MnScO₃ (#9) was studied in r2SCAN+U, where its largest site-resolved magnetic moment equals 3.36 μ_B, its J_s equals 0.85 T and its energy by which FM order is favored over the best competing order equals 8.2 meV per magnetic atom. In experiments on MnScO3 (hexagonal YMnO3 type, P63cm), the ordered moment is 4 μB (for Mn, approximate, neutron diffraction). CoRu₂ (#164) was studied in PBEsol (remark: the magnetic order is undecided), where its largest site-resolved magnetic moment equals 1.71 μ_B, its J_s equals 0.00 T, its magnitude of the spin polarization at the Fermi level equals 0.00 % and its energy by which FM order is favored over the best competing order equals -1 meV per magnetic atom. Within r2SCAN+rVV10, MgMnFeS₃ (#129) is found to have a largest site-resolved magnetic moment of 4.35 μ_B, a J_s of 0.00 T, a magnitude of the spin polarization at the Fermi level of 0.00 % and an energy by which FM order is favored over the best competing order of -172 meV per magnetic atom. Ni₃Pt₂Cu₃ (#166) was studied in r2SCAN, where its largest site-resolved magnetic moment equals 0.78 μ_B, its J_s equals 0.31 T, its magnitude of the spin polarization at the Fermi level equals 53 % and its energy by which FM order is favored over the best competing order equals 10 meV per magnetic atom. Within r2SCAN, KTi(CN₂)₂ (#164) (remark: the magnetic order is undecided) is found to have a largest site-resolved magnetic moment of 0.74 μ_B, a J_s of 0.11 T and an energy by which FM order is favored over the best competing order of 0.0 meV per magnetic atom. Ni2MoSe5 (P3m1) was studied in r2SCAN+rVV10 (remark: the magnetic order is undecided), where its largest site-resolved magnetic moment equals 0.41 μ_B, its J_s equals 0.02 T, its magnitude of the spin polarization at the Fermi level equals 27 % and its energy by which FM order is favored over the best competing order equals 0.0 meV per magnetic atom. NaRuSiO₅ (#15) was studied in r2SCAN, where its largest site-resolved magnetic moment equals 1.34 μ_B, its J_s equals 0.00 T and its energy by which FM order is favored over the best competing order equals -197 meV per magnetic atom. FeVS₃ (#161) was studied in r2SCAN, where its largest site-resolved magnetic moment equals 3.48 μ_B, its J_s equals 0.00 T, its magnitude of the spin polarization at the Fermi level equals 0.00 % and its energy by which FM order is favored over the best competing order equals -103 meV per magnetic atom. Within r2SCAN+U, CuBe₄O₅ (#115) is found to have a largest site-resolved magnetic moment of 0.64 μ_B, a J_s of 0.00 T and an energy by which FM order is favored over the best competing order of -23 meV per magnetic atom. Within r2SCAN, Ba2ReO3N (I4mm) is found to have a largest site-resolved magnetic moment of 0.63 μ_B, a J_s of 0.00 T and a magnitude of the spin polarization at the Fermi level of 0.00 %. Within r2SCAN, GeTc₂O₆ (#162) is found to have a largest site-resolved magnetic moment of 1.06 μ_B, a J_s of 0.00 T and an energy by which FM order is favored over the best competing order of -57 meV per magnetic atom. Fe₃MoO₆ (#146) was studied in r2SCAN+U (remark: the magnetic order is undecided), where its largest site-resolved magnetic moment equals 3.95 μ_B, its J_s equals 0.00 T and its energy by which FM order is favored over the best competing order equals -207 meV per magnetic atom. LaCo₂AlO₅ (#158) was studied in r2SCAN+U, where its largest site-resolved magnetic moment equals 2.44 μ_B, its J_s equals 0.00 T and its energy by which FM order is favored over the best competing order equals -67.4 meV per magnetic atom. IrMoO5 (I4/mmm) was studied in r2SCAN+rVV10, where its largest site-resolved magnetic moment equals 0.58 μ_B, its J_s equals 0.00 T, its magnitude of the spin polarization at the Fermi level equals 0.00 % and its energy by which FM order is favored over the best competing order equals -50 meV per magnetic atom. Within r2SCAN+rVV10, Au₂UTe₆ (#12) (remark: the magnetic order is undecided) is found to have a largest site-resolved magnetic moment of 2.38 μ_B, a J_s of 0.11 T and a magnitude of the spin polarization at the Fermi level of 34 %. Within r2SCAN, BaMn₂N₂ (#143) is found to have a largest site-resolved magnetic moment of 2.98 μ_B, a J_s of 0.09 T and an energy by which FM order is favored over the best competing order of -267 meV per magnetic atom.